Calculated properties

Within PBEsol, fully quasi-harmonic, Heusler ScAu₂Al is found to have a mean linear thermal expansion coefficient at 300 K (full QHA, PBEsol) of 18.7 ppm/°C.